Crystal & Symmetry & Case & Functional & Remark & Result \\
\hline
third transition state in the aqueous cleavage of the Si-N bond of SiCl(OH)2-NHSiH3 (a cluster model of nitride with leftover Cl) by water & - & 3 further explicit waters, in pure water, associative path; at this point: H transfer & B3LYP-D4/C-PCM & - & Si–N(leaving group) distance 1.795 Å; modulus of the imaginary frequency ω$_i$ 857 cm-1 \\
clean (0001) facet of Ru & - & reaction Ta(NMe2)5 → Ta(NMe2)4* + NMe2* (Ta(NMe2)5 = pentakis(dimethylamido)tantalum) at a full inhibitor layer of (dimethylamino)trimethylsilane (bound by SiMe3(NMe2) → SiC5H14N* + ½ H2; 1.9 per nm²), less one molecule per cell,, cell footprint 1.57 nm² & r2SCAN+rVV10 & not checked against measurements; an unconfirmed saddle & saddle-point energy relative to the isolated reactants -0.77 eV; activation energy E$_a$ referenced to the adsorbed state 0.69 eV; shift of the transition-state energy by the inhibitor, inhibited less uninhibited surface, each at its best site 1.55 eV \\
clean (111) facet of Cu & - & reaction SiMe(NMe2)3 → SiMe(NMe2)2* + NMe2* (SiMe(NMe2)3 = tris(dimethylamino)(methyl)silane), cell footprint 0.88 nm² & r2SCAN+rVV10 & crowded by its periodic images & d$_{TS}$(Si–N) of the bond cleaved in the reaction 2.22 Å; lower bound on the imaginary frequency of the transition state 153 cm-1 \\
InGaZnO$_4$ (amorphous, bare surface) & - & Al atom (in C2H6Al; bonded to 2 C, and to 2 O of the surface) of reacted AlMe3 (split into C2H6Al (on O and Zn) and CH3 (on In)), adsorbed at a surface density of 0.86 × 10¹⁴ per cm² & r2SCAN ΔSCF on r2SCAN+rVV10 geometries & not checked against measurements; one small patch, and a learned potential made the glass; other products may be lower & XPS chemical shift of Al 2p3/2 with respect to Al bound to 3 C in gaseous trimethylaluminium 0.02 eV; initial-state part of the Al 2p3/2 shift (relative to Al bonded to 3 C in gaseous AlMe3) 1.39 eV; final-state (screening) part of the Al 2p3/2 shift (relative to Al bonded to 3 C in gaseous AlMe3) -1.37 eV \\
missing oxygen atom in amorphous In-Ga-Zn oxide with In, Ga and Zn in the atomic ratio 1:1:4 & - & independent structural model 2 with 156 atoms & DD-PBE0 + transition-state theory with r2SCAN prefactors & a learned potential made the glass; not checked against measurements; corrected for the glass's own relaxation & activation energy of the defect's diffusivity at charge +2, 100 to 400 °C 1.57 eV; lg(D$_0$ / cm² s⁻¹), charge state +2, Arrhenius fit over 100–400 °C 0.8 \\
perovskite SrTiO$_3$ supercell of 4 formula units with 1 Ti replaced by Y and 1 H added interstitially & - & space group P1, fully optimized lattice, most stable atomic arrangement found & r2SCAN+rVV10 & not checked against measurements & O-projected weight of the valence band edge 0.94; Ti-projected weight of the conduction band edge 0.93; O-projected weight of the conduction band edge 0.05 \\
gaseous SeCl(SH) & - & name: chloro(sulfanyl)selenium & ωB97M-V//ωB97X-D3(BJ) & not checked against measurements & IE_v 9.32 eV; adiabatic ionisation energy 8.94 eV; vertical electron affinity EA_v 0.38 eV; adiabatic EA 1.81 eV; anion VDE 3.45 eV \\
clean AlN(10$\bar{1}$0) & - & C atom (in C4H12NSi; bonded to 3 H and N; one of 2 alike) of reacted SiMe3(NMe2) (split into C4H12NSi (on Al and N) and CH3 (on Al)), adsorbed at a surface density of 1.08 × 10¹⁴ per cm² & r2SCAN ΔSCF on r2SCAN+rVV10 geometries & not checked against measurements; other products may be lower & ΔBE(C 1s) vs. C bonded to 3 H and 1 N in Me3SiNMe2(g) -0.01 eV; C 1s core-electron binding-energy shift excluding final-state relaxation, relative to C coordinated by 3 H and N in gas-phase SiMe₃(NMe₂) 1.39 eV; relaxation contribution to the C 1s XPS chemical shift (referenced to C with 3 H and one N as bonded neighbors in TMSDMA vapor) -1.40 eV \\
ferroelectric Pca2_1 HfO$_2$(001) film sandwiched between Zr-terminated ZrN(111) electrodes under short-circuit conditions & - & 8 cation layers thick, ZrN (NaCl structure) strained to the film's in-plane lattice, single-domain state, abrupt interfaces, polarization zero at cubic fluorite & LDA on r2SCAN+rVV10 geometries & the same calculation in HSE06 missed its lab check; the electrode is strained by up to 6.9% & electron SBH at the interface on the tail side of the polarization vector 0.93 eV; n-type SBH (polarization into the interface) 0.55 eV; p-type Schottky barrier with polarisation pointing away from the interface 3.33 eV; Φ$_p$ (P pointing toward the interface) 3.72 eV \\
(212) twin boundary in β-tin & - & - & r2SCAN meta-GGA & r2SCAN puts another bulk phase lower; may depend on the cell's size; the boundary is a wide layer & smallest Sn-Sn interatomic spacing 2.95 Å \\
F-adsorbed Mo(100) (θ = 20.2 F/nm², initially adsorbate-free surface) & - & removal of one surface atom as MoF6(g), simulation cell with a 0.79 nm² cross-section parallel to the surface & r2SCAN+rVV10 & not checked against measurements; a rebuilt layer, which a real surface needn't reach; an upper bound; r2SCAN+rVV10's magnetism here may be an artefact & ΔE$_{rem}$ (minimum over sites found, any ligands supplied by the surface) 2.37 eV \\
bare Si(100), with buckled dimers (p(2×2)) & - & surface Si atom (bonded to 4 Si, and to Hf of the adsorbate; 1.5 Å below the adsorbate-free surface's top heavy atom) beside the adsorbed product of the step HfCp(NMe2)3 → Hf(C5H5)(NMe2)2* + NMe2*, coverage 0.85 per nm² & HSE06 ΔSCF on r2SCAN+rVV10 geometries & its lab check passed, but had no case like this; the product may have lower forms & BE(Si 2p3/2) relative to E$_{vac}$ of the surface prior to adsorption (single-line experimental calibration) 104.49 eV; Si 2p3/2 binding energy shift relative to the substrate peak 0.20 eV \\
dissociative electron attachment to gas-phase Ti(NH$_2$)$_4$ forming NH$_2$⁻ and Ti(NH$_2$)$_3$ & - & - & r2SCAN-D4//ωB97X-D3(BJ) & not checked against measurements & E$_{th}$ (thermochemical, 0 K) 3.12 eV \\
supported Ag_6 cluster on SiC(0001) (4H polytype, one terminal H on every top Si site) & - & energetically best arrangement flat on the substrate & r2SCAN+rVV10 & - & d$_{min}$(Ag-Ag) in the cluster 2.65 Å; shortest adsorbate–H(surface) distance 2.13 Å; q$_B$(cluster) 0.04 e; cluster net spin magnetic moment from Hirshfeld analysis 0.0 μ_B; cluster/support interaction energy with the isolated cluster kept at its adsorbed geometry (positive for attraction) 1.11 eV \\
(Sc, Ta)-codoped t-HfO$_2$ (P42/nmc) with dopants on 6.25% and 6.25% of cation sites, respectively & - & no applied stress, one SQS realization with cell contents Hf$_{28}$Sc$_2$Ta$_2$O$_{64}$ & HSE06 hybrid DFT & not checked against measurements; the tetragonal cell is distorted, and is tetragonal only on average & min(a$_{pc}$, b$_{pc}$, c$_{pc}$) 5.060 Å; second-longest pseudocubic lattice parameter 5.065 Å; largest of the three pseudocubic cell lengths 5.192 Å \\
gas-phase ion-pair formation e⁻ + AlMeBr → AlBr⁺ + CH3⁻ + e⁻ & - & - & PBE0-D3(BJ)//ωB97X-D3(BJ) & not checked against measurements & E$_{th}$ (thermochemical, 0 K) 10.60 eV \\
Al substituting for Zr paired with an O vacancy at the 180° domain wall on (010) in polar orthorhombic (Pca2₁) ZrO$_2$ & - & Pbca-like DW, reversed tetragonal mode, in-register polar layers, q = +1, pair at nonpolar parent positions (0, 0, 0) and (-0.25, -0.25, 0.25), O site (CN = 3), A$_{DW}$ = 54 Å² per pair, DW motion via the through-cation-plane O path & LDA on r2SCAN+rVV10 geometries & not checked against measurements & ΔE‡ for motion of the undefected domain wall, same area of wall 0.690 eV \\
amorphous SiO$_2$ with 4.1 F atoms/nm² & - & C atom (in C4H8O; bonded to 2 H and 2 C; one of 2 alike) of reacted butanal (inserted into a surface Si-O bond), adsorbed at a surface density of 0.69 × 10¹⁴ per cm² & HSE06 ΔSCF on r2SCAN+rVV10 geometries & not checked against measurements; one small patch, and a learned potential made the glass; the surface is metastable, as it has a lower form; other products may be lower & core-level C 1s binding-energy shift (relative to C bonded to 2 H and 2 C in gaseous butanal, 1.50 and 1.52 Å from its heavy neighbours) -0.79 eV \\
missing oxygen atom in amorphous In-Ga-Zn oxide with In, Ga and Zn in the atomic ratio 10:1:1 & - & mean value for 6 oxygen sites, each 4-fold coordinated by indium & HSE06 hybrid DFT & a learned potential made the glass; not checked against measurements; the RPA puts such levels lower in energy; leaves out sites that trap nothing; some of its traps are shallow in r2SCAN, and may ionise in a larger cell & thermodynamic +2/0 transition level measured down from the CBM, both charges on a single site -0.19 eV \\
the gas-phase reaction HfCl4 + SiF(OSiH3)3 → HfCl3F + SiCl(OSiH3)3 & - & second reactant: a molecular model of a fluoride; surface modeled: silica & PBE0-D3(BJ)//ωB97X-D3(BJ) & not checked against measurements; another of the model's groups binds in the highest saddle, which may lie too low & activation enthalpy at 298 K relative to the separated reactants on the singlet surface 42.1 kJ mol⁻¹ \\
SiH3 adsorbed on Si-terminated IrSi(011) (axes b < a < c) precovered with 3.2 (Cp) per nm² & - & 1.57 nm² of surface per periodic cell & RPBE//rev-vdW-DF2 & the same calculation in rev-vdW-DF2 missed its lab check on clean surfaces & reaction energy of formation from gaseous SiH$_4$ and gaseous H$_2$ -0.73 eV \\
Co native oxide surface model: wurtzite CoO(0001), 5.7 OH/nm², all bridging & - & reaction MoF6 → MoF5* + F*, 1.40 nm² slab cell, gas phase at 10 Pa & transition-state theory on optB88-vdW//r2SCAN+rVV10 & r2SCAN+rVV10 missed its lab check on sticking probabilities; a higher saddle may lie on the way; a lower path may exist; a structure isn't fully relaxed; other bonds change too; the saddle may be that of another motion; this method nearly closes the oxide's gap & log10(k$_{rev}$/s⁻¹) at 250 °C 8.6 \\
ordered Hf$_{0.5}$Zr$_{0.5}$O$_2$ & No. 7 & defect pair of the Hf vacancy and a H interstitial defect, polar orthorhombic phase, Hf and Zr in alternate (001) planes, charge -3, C1 symmetry, local vibrational mode: the 2nd highest of 2, a bend or wag of H across its bond to O & r2SCAN meta-GGA & - & change in harmonic vibrational frequency on ¹⁸O labelling of one ¹⁶O lying 0.97 Å from the H of the defect -5.4 cm-1 \\
C & Fd-3m & Bi on C's site, charge +1, no free-carrier scattering, 1e20 defects/cm³, 300 K, relaxation-time approximation & r2SCAN + T-matrix and Boltzmann transport & this method missed its lab check on dopants that give free carriers & phonon frequency at 50% thermal conductivity accumulation 14 THz; phonon mean-free-path threshold below which 50% of heat conduction occurs 110 nm \\
D019 Mg$_{0.25}$Cd$_{0.75}$ & - & DFT-r2SCAN optimised crystal structure & r2SCAN + Boltzmann transport with a constant mean free path & this method missed its lab check; the bands' parts of the mean Hall coefficient nearly cancel, so unequal scattering could change even its sign & ordinary R$_H$ at 295 K (H ∥ a, low-field limit, negative if electron-like) 1.49 ×10⁻¹⁰ m³/C; ordinary Hall coefficient R$_0$ in the low-field limit (T = 295 K, H ∥ c, negative for electrons) 1.00 ×10⁻¹⁰ m³/C; ordinary Hall coefficient R$_0$ in the weak-field limit at 295 K, averaged over directions (negative for electron-like carriers) 1.33 ×10⁻¹⁰ m³/C \\
clean (110) facet of W & - & reaction [C5H14NSi]* + SiH(NMe2)3 → NMe2* + [C5H14NSi]SiH(NMe2)2* (SiH(NMe2)3 = tris(dimethylamino)silane) at a full inhibitor layer of (dimethylamino)trimethylsilane (bound by SiMe3(NMe2) → SiC5H14N* + ½ H2; 2.0 per nm²), 1.48 nm² slab cell, gas phase at 10 Pa & transition-state theory on rev-vdW-DF2//r2SCAN+rVV10 & not checked against measurements; from a constrained structure, not a true saddle; the final products' energy is unknown; with estimated vibrations & log10 of the net rate per site in s⁻¹ at 150 °C, ignoring competing reactions -46.7; log10 of the net rate per site in s⁻¹ at 250 °C, ignoring competing reactions -38.6; log10 of the net rate per site in s⁻¹ at 350 °C, ignoring competing reactions -33.0 \\
glassy Hf$_2$Si$_2$O$_5$N$_2$ & - & reaction Si-N + H2O → Si-OH + H-N of one molecule with one Si-N bond, at one 1.69 Å bond picked as typical, with the attacked Si bonded to 3 O and 1 N, and the leaving N to 2 Si and 1 Hf at angles of 121° and 139° to the bond & PBE0-D3(BJ) on r2SCAN+rVV10 geometries & a learned potential made the glass & computed E$_g$(Γ) before the molecule arrives 5.32 eV; computed Γ–Γ gap of the periodic cell at the reactant-complex geometry 5.27 eV \\
a-TiO$_2$ slab with 4.1 surface OH per nm² & - & reaction Ru(tmm)(CO)3 → Ru(tmm)(CO)2* + CO (Ru(tmm)(CO)3 = tricarbonyl(trimethylenemethane)ruthenium) at a full inhibitor layer of bis(dimethylamino)dimethylsilane (bound by SiMe2(NMe2)2 + H* → SiC4H12N* + C2H7N; 2.0 per nm²), less one molecule per cell,, 1.46 nm² slab cell, gas phase at 10 Pa & transition-state theory on rev-vdW-DF2//r2SCAN+rVV10 & not checked against measurements; one patch of a glass that a learned potential made; with estimated vibrations & log10 of the first-order rate constant for reaction of the adsorbed species, in s⁻¹, at 250 °C -3.1 \\
first intermediate in the aqueous cleavage of the In-O bond of In(OH)2(H2O)-OGa(OH)2(H2O) (a cluster model of an oxide of In, Ga, Zn or Sn, such as IGZO or ITO) by H3PO4 & - & 3 further explicit waters, etchant at 1 mol/L, a path on which the metal first binds the new group; at this point: with the bond whole and a new group other than water on the metal & B3LYP-D4/C-PCM & - & In–O(leaving group) distance 2.155 Å \\
cubic rocksalt (B1) Al$_{0.67}$Sc$_{0.33}$N with 2.08% lanthanum substitution on the cation sublattice & - & no applied stress, one SQS realization with cell contents Al$_{31}$Sc$_{16}$LaN$_{48}$ & r2SCAN+rVV10 & - & effective number of nearest neighbors of N 5.6; mean interatomic distance from N to its bonded neighbors 2.100 Å \\
monoclinic O$_2$Zr & - & defect pair of N on the O site and Si on the Zr site, charge +3, on the O site with 3 Zr at 2.05 to 2.16 Å, atom: N with 2 O at 1.41 to 1.45 Å, 1 Si at 1.82 Å and 1 Zr at 2.57 Å, part of the defect & r2SCAN ΔSCF & such values missed their lab check & ΔE$_B$(N 1s) relative to N_O (q = -1) 6.66 eV; N 1s BE shift due to initial-state effects, relative to the N-on-O defect at q = -1 5.87 eV; final-state contribution to the N 1s core-level shift relative to N on the O site in charge state -1 0.79 eV \\
gas-phase ion-pair formation e⁻ + Mo(PhEt)(CO)3 → Mo(CO)3⁻ + PhEt⁺ + e⁻ & - & PhEt: ethylbenzene & ωB97M-V//ωB97X-D3(BJ) & not checked against measurements & E$_{th}$ (thermochemical, 0 K) 10.29 eV \\